DFT results

PaGeMoO6 in P-31c by r2SCAN+U => valence-band hole effective mass within the ab plane 4.8 m₀, hole mass parallel to the c-axis 9.3 m₀
Ba3ScU2O9 in Cm by r2SCAN+U => effective hole mass parallel to b 14 m₀
Ca3MgTe4 in P4/mmm by r2SCAN+rVV10 => valence-band hole effective mass within the ab plane 0.61 m₀, hole mass parallel to the c-axis 0.69 m₀
Br2 Pd1 S2 Se4 in P-1 by r2SCAN+rVV10 => hole effective mass at 6° from the normal to the ac plane 1.3 m₀, effective hole mass 25° away from the [101] direction 2.7 m₀, effective hole mass 11° away from the [10−1] direction 5.6 m₀
Ac(OH)2Br in P21/m by r²SCAN => hole effective mass at 8 degrees from the crystallographic a direction 1.7 m₀, effective hole mass parallel to b 1.7 m₀, hole effective mass at 8° from the c* axis 2.7 m₀
Bi1 Cl2 Se1 Tl1 in Cmcm by r2SCAN+rVV10 => effective mass of holes in the a direction 0.087 m₀, hole mass parallel to the c-axis 0.098 m₀, effective hole mass parallel to b 5.6 m₀
B1 O8 Pb4 V1 in P21/c by r²SCAN => hole effective mass at 9 degrees from the crystallographic a direction 2.1 m₀, effective hole mass parallel to b 5.8 m₀, hole effective mass at 9° from the c* axis 6.4 m₀
Li5 N4 Tc1 in Pmmn by r²SCAN => effective hole mass parallel to b 1.6 m₀, effective mass of holes in the a direction 1.8 m₀, hole mass parallel to the c-axis 5.3 m₀
Ga1 O6 Pd1 Te1 in C2/c by r²SCAN => hole effective mass at 14° from the c* axis 1.3 m₀, effective hole mass parallel to b 1.9 m₀, hole effective mass at 14 degrees from the crystallographic a direction 2.1 m₀
Br3 Fe1 K1 in Pnma by r2SCAN+U+rVV10 => effective hole mass parallel to b 1.7 m₀, effective mass of holes in the a direction 4.4 m₀
Al1 Np1 O6 Rh1 in P42nm by r²SCAN => valence-band hole effective mass within the ab plane 6.7 m₀, hole mass parallel to the c-axis 1.8 m₀
Ba1 Fe4 O7 Yb1 in P21 by r2SCAN+U => effective hole mass parallel to b 10 m₀, effective mass of holes at 21° to the bc-plane normal 36 m₀
Cl5 Fe1 Tl1 in P-1 by r2SCAN+U+rVV10 => effective hole mass 15° away from the [1−10] direction 2.1 m₀, effective mass of holes at 20° to the bc-plane normal 3.4 m₀, effective hole mass along a direction tilted 6° from the c axis 17 m₀
Br1 F3 Pb2 in C2/m by r²SCAN => effective hole mass parallel to b 3.3 m₀, effective mass of holes at 10° to the bc-plane normal 5.2 m₀, effective hole mass along a direction tilted 10° from the c axis 6.6 m₀
C2H6NaO3PSe in P21/c by r2SCAN+rVV10 => hole mass parallel to the c-axis 4.0 m₀, effective hole mass parallel to b 6.4 m₀
tellurium dioxide (TeO2) in C2/c by r2SCAN+rVV10 => hole effective mass at 34° from the c* axis 0.52 m₀, hole effective mass at 34 degrees from the crystallographic a direction 1.8 m₀, effective hole mass parallel to b 2.8 m₀
C24H14 in P21/c by r2SCAN+rVV10 => effective hole mass parallel to b 1.7 m₀, hole effective mass at 15 degrees from the crystallographic a direction 21 m₀
C1 Er2 I2 in P-3m1 by r2SCAN+rVV10 => valence-band hole effective mass within the ab plane 0.51 m₀, hole mass parallel to the c-axis 3.2 m₀
Br6 Ca3 Cl2 Mg1 in C2/m by r2SCAN+rVV10 => hole effective mass at 10° from the c* axis 1.1 m₀, effective hole mass parallel to b 3.5 m₀, hole effective mass at 10 degrees from the crystallographic a direction 7.6 m₀
Hf1 Na2 O8 P2 in P-3 by r²SCAN => valence-band hole effective mass within the ab plane 8.0 m₀, hole mass parallel to the c-axis 6.2 m₀
Ba3Er2Cu2PtO10 in C2/m by r²SCAN => hole effective mass at 14 degrees from the crystallographic a direction 5.0 m₀, effective hole mass parallel to b 5.0 m₀, hole effective mass at 14° from the c* axis 24 m₀
Ge1 Li2 Te4 U1 in P2/m by r2SCAN+rVV10 => effective hole mass parallel to b 0.30 m₀, effective hole mass 4° away from the [101] direction 2.6 m₀, effective hole mass 7° away from the [10−1] direction 14 m₀
Br9 Cd2 Mg1 Rb3 in P-3m1 by r2SCAN+rVV10 => valence-band hole effective mass within the ab plane 1.6 m₀, hole mass parallel to the c-axis 1.7 m₀
BiSbCl6 in P1 by r2SCAN+rVV10 => hole effective mass at 15 degrees from the crystallographic a direction 1.0 m₀, effective hole mass 14° away from the [01−1] direction 1.6 m₀, hole effective mass at 19° from the normal to the ac plane 5.3 m₀